First-principles data

formula	symmetry	system	functional	remark	result
removal of NH2 from gaseous In(NH2)2 to leave In(NH2)	-	-	B2GP-PLYP-D3(BJ)//ωB97X-D3(BJ)	not checked against measurements	BDE at 0 K 1.13 eV
alpha-quartz SiO2	-	defect pair of an interstitial H atom and a Sn-on-Si substitution, charge 0, spin 1/2, about C1 symmetry, nucleus: Si with 4 O at 1.59 to 1.62 Å, 3.3 Å from the atom with the most spin	PBEsol on HSE06 geometries	the isotropic part lacks core polarization	²⁹Si isotropic hyperfine coupling constant -11.9 MHz; anisotropic HF interaction constant b for ²⁹Si (defined by A∥ = a + 2b) -1.57 MHz
singly charged C5H10NO2 cation in the aqueous phase	-	singlet, protonated at amine N and carboxyl O; ligand, in any protonation state: L-prolinate	ωB97M-V/SMD//B3LYP-D4 with no outer waters	-	q_IAO(most negative donor atom) -0.57 e; intrinsic atomic orbital (IAO) charge of the most positive hydrogen 0.440 e
cubic SnPd2Li	Fm-3m	-	r²SCAN + Boltzmann transport with electron-phonon scattering	this method missed its lab check; the lattice has imaginary phonons at 295 K in one or more functionals; the phonons aren't converged	intrinsic (phonon-limited) resistivity ρ at 295 K 9.05 μΩ-cm; phonon-limited electron mean free path at 295 K, calculated as ρλ divided by the phonon-limited resistivity 9.15 nm
isolated system of one neutral argon atom and one neutral cobalt atom	-	lowest electronic state found, head-on collision, vs. center-of-mass energy	scalar-relativistic LDA	not checked against measurements	r_min(E = 1000 eV) 0.4873 Å; r_min(E = 3000 eV) 0.3265 Å
otherwise H-covered Si(001)-2×1	-	band of the symmetric Si-H stretch of SiH3 bonded to Ge (one mode per cell) at the reacting site after the step SiH3Cl(g) → SiH3* + Cl* (at the two atoms of one dimer (bare Ge and bare Ge)), 2.4 nm² cell	rev-vdW-DF2	the product may have lower forms	harmonic normal-mode frequency 2131 cm⁻¹
MoO(CH3)F3 on the (110) surface of molybdenum	-	-	r²SCAN+rVV10//rev-vdW-DF2	the same calculation in rev-vdW-DF2 missed its lab check; some starts fell apart, so it may be short-lived	formation energy with Mo(s), CH4(g), HF(g), H2O(g) and H2(g) as reference species -4.16 eV
the reaction CH3OH* → CH2OH* + H* on Ru/Si-terminated CsCl-type RuSi(110)	-	-	rev-vdW-DF2	-	d_TS(C-H), breaking bond 1.74 Å; abs(ν_imag) at the TS, rigid slab 591 cm⁻¹; transition-state net Bader charge of the adsorbate -0.10 e; ZPE correction to E_a,fwd -0.16 eV
otherwise adsorbate-free Al0.5Ga0.5As(110) surface	-	reaction H* + H* → H2(g) (recombinative desorption) at two bonded surface atoms (Ga-H and As-H), surface supercell of 1.36 nm²	rev-vdW-DF2//r²SCAN+rVV10	r2SCAN+rVV10 missed its lab check on barriers; a higher saddle may lie on the way; one random arrangement of the alloy	activation energy E_a 1.27 eV; E_b,rev referenced to the adsorbed products 1.34 eV
formation of CH3* and an adsorbed chlorine atom from CH3Cl* on silicon-terminated C49-type TiSi2(021) (Miller indices for a < c < b)	-	-	harmonic transition-state theory on r²SCAN+rVV10//rev-vdW-DF2	the same calculation in rev-vdW-DF2 missed its lab check on barriers	log10(k_f/s⁻¹) at 200 °C 9.6; log10(k_f/s⁻¹) at 300 °C 10.1; log10(k_f/s⁻¹) at 400 °C 10.5; log10 of the site-normalized backward rate constant in s⁻¹ at unit coverages, 300 °C -10.7; log10 of the fraction of gas-phase collisions with the surface that lead to reaction at 300 °C -1.9
brookite TiO2 with 2 B for Ti and 1 O vacancy in 8 formula units	-	lowest arrangement found, stress-free	LDA	the same calculation in r2SCAN+rVV10 missed its lab check; the rutile cell is probably only metastable; the brookite cell is partly reconstructed; these methods wrongly put other TiO2 phases below rutile; the brookite cell's phonons weren't tested	E − E_rutile -125.2 meV per formula unit
hydroxylated monoclinic HfO2(-111), with 2.3 terminal OH, 2.3 bridging OH and 2.3 H2O per nm²	-	etch step *Hf + *OH + HCl(g) + H2O(g) → *Hf-Cl + H2O(g) + H2O(g) (HCl turning OH into H2O, with H2O as the proton's relay), 1.31 nm² cell	r²SCAN+rVV10	-	zero-point-energy correction to the reactant co-adsorption energy before reaction 0.19 eV; ZPE correction to the reaction energy (separated reactants → separated products) 0.03 eV